Calculated properties

Q: What does PBEsol on rescaled r2SCAN geometries (VASP) give for interstitial H at the quadruple Shockley stacking fault (4,4) on (0001) in SiC (P63mc) (4H polytype, Zhdanov numbers counted towards the Si face, charge +1, relative to its lowest site in the bulk on the polar fault's lower-energy side) (remark: not checked against measurements; a relaxation didn't converge; uncertain by about 0.01 eV from the potential step across the fault)?
A: The relative energy of the site coordinated by 1 C, 0.8 Å from the fault centre towards the cation-terminated face is 0.118 eV and the relative energy of the site coordinated by 1 C, 4.7 Å from the fault centre towards the anion-terminated face is 0.067 eV.